TaPt5 (Cmmm), (010) slab, 11.8 Å thick film; HSE06; average DOS within approximately ±0.2 eV of the Fermi level: 0.512 states/eV per atom